At the HSE06 hybrid DFT level, Nb3MnSe6 [P6322] (remark: doubtful: the average over energy may be far from the value at the Fermi level itself, and can even change the other way) shows a spin polarisation of the electronic states near the Fermi level of 46.47 %.
According to r2SCAN+D3(BJ)-ATM, VWNbTaS8 [Pmm2] (remark: doubtful) has a spin polarisation of the electronic states near the Fermi level of -20.94 %.
According to HSE12, a (0001) slab of intermetallic VSn2 [P6_222] (film thickness 4.9 Å) has a spin polarisation of the electronic states near the Fermi level of -7.46 % and a maximum site-projected spin moment of 3.084 μB.
According to r2SCAN meta-GGA, zirconium incorporated on the barium sublattice (Zr_Ba) in cubic FeBaO3 [Pm-3m] (1-in-8 replacement) (remark: doubtful) has a spin polarisation of the electronic states near the Fermi level of -1.90 %.
At the HISS level, a neutral hydrogen vacancy defect (v_H) (9-fold site) in gamma-gadolinium trihydride (periodic cell with 24 atoms) (remark: doubtful) shows a spin polarisation of the electronic states near the Fermi level of 88.56 %.
At the r2SCAN meta-GGA level, a neutral oxygen interstitial (O_i) in SrIrCoO6 (strontium iridium cobalt oxide) [P312] (periodic cell with 27 atoms) (remark: doubtful: the cell isn't fully relaxed) shows a spin polarisation of the electronic states near the Fermi level of 29.34 %.
At the BEEF-vdW level, a (0001) film of Ti6Bi2N (about 14 Å thick (on the ordered crystal's own axes), with Sb for the outermost Bi) shows a spin polarisation of the electronic states near the Fermi level of 0.65 % and a maximum site-projected spin moment of 0.487 μB.
According to DFT (PBEsol), silver incorporated on the nickel sublattice (Ag_Ni) (site 2 of 2) in intermetallic Ni6ZnSn [P-6m2] (1-in-18 replacement) (remark: doubtful) has a spin polarisation of the electronic states near the Fermi level of -10.70 % and a net spin magnetic moment per cell of 1.627 μB.
At the DFT (PBEsol) level, iron incorporated on the copper sublattice (Fe_Cu) in CuZrSiP [P4/nmm] (1-in-8 replacement) shows a spin polarisation of the electronic states near the Fermi level of -26.38 %, a net spin magnetic moment per cell of 1.52 μB and a maximum site-projected spin moment of 1.468 μB.
At the r2SCAN meta-GGA level, Si substituting for Pt in L12 MnPt3 [Pm-3m] (1 in 24) shows a spin polarisation of the electronic states near the Fermi level of 20.95 %, a net spin magnetic moment per cell of 34.95 μB and a maximum site-projected spin moment of 4.023 μB.
At the HISS level, a (100) slab of intermetallic Ni4Cu3Zn [I4/mmm] (film thickness 4.0 Å) shows a spin polarisation of the electronic states near the Fermi level of -12.68 % and a maximum site-projected spin moment of 0.969 μB.
According to r2SCAN meta-GGA, neutral cobalt on the indium site (Co_In) in InCoF6 (indium cobalt fluoride) [R-3] (periodic cell with 32 atoms) (remark: doubtful: the cell's symmetry or starting geometry may have kept it from a lower structure) has a spin polarisation of the electronic states near the Fermi level of -97.08 %.
According to DFT (PBEsol), a (101) slab of intermetallic Co5InAl4 [P4/mmm] (film thickness 11.1 Å) (remark: doubtful) has a spin polarisation of the electronic states near the Fermi level of -22.68 %.
At the DFT (PBEsol) level, Sr2FeNiO6 (strontium iron nickel oxide) [Fm-3m] (remark: doubtful) shows a spin polarisation of the electronic states near the Fermi level of -22.67 %.
According to DFT (PBEsol), a (001) slab of intermetallic MnPt2Zn8 [Immm] (film thickness 10.5 Å) (remark: not the ground state; doubtful) has a spin polarisation of the electronic states near the Fermi level of -20.44 %.
According to HSEsol, titanium incorporated on the vanadium sublattice (Ti_V) in intermetallic TaVPd6 [P4/mmm] (1-in-4 replacement) (remark: doubtful: the average over energy may be far from the value at the Fermi level itself, and can even change the other way) has a spin polarisation of the electronic states near the Fermi level of 52.39 %.
At the HSE06 hybrid DFT level, a (110) slab of intermetallic Co3CuAl2 [P4mm] (film thickness 3.9 Å) (remark: doubtful) shows a spin polarisation of the electronic states near the Fermi level of 46.16 %.
At the TM level, a neutral Rh-on-Sn antisite in CrRh2Sn [I4/mmm] (32-atom cell) shows a spin polarisation of the electronic states near the Fermi level of -9.46 %, a net spin magnetic moment per cell of 2.052 μB and a maximum site-projected spin moment of 2.890 μB.
At the r2SCAN+rVV10 level, manganese incorporated on the silicon sublattice (Mn_Si) in 1T-silicon ditelluride (1-in-9 replacement) shows a spin polarisation of the electronic states near the Fermi level of 1.72 % and a maximum site-projected spin moment of 3.401 μB.
At the DFT (PBEsol) level, a (11-20) slab of intermetallic EuCdPb [P6_3mc] (film thickness 10.0 Å) shows a spin polarisation of the electronic states near the Fermi level of 89.67 % and a maximum site-projected spin moment of 6.910 μB.
According to r2SCAN+rVV10, nickel incorporated on the palladium sublattice (Ni_Pd) in LaPd2F8 (lanthanum palladium fluoride) [C2/m] (1-in-6 replacement) (remark: doubtful) has a spin polarisation of the electronic states near the Fermi level of -18.85 % and a net spin magnetic moment per cell of 1.678 μB.
At the DFT (PBEsol) level, intermetallic EuZn2Ga2 [P4/nmm] shows a spin polarisation of the electronic states near the Fermi level of 75.89 % and a maximum site-projected spin moment of 6.724 μB.
According to DFT (PBEsol), a (110) slab of AlCu2Mn Heusler alloy (film thickness 6.2 Å) (remark: doubtful) has a spin polarisation of the electronic states near the Fermi level of -27.11 %.
According to DFT (PBEsol), Hf2MnO3 (hafnium manganese oxide) [P-62c] (remark: doubtful) has a spin polarisation of the electronic states near the Fermi level of 55.09 %.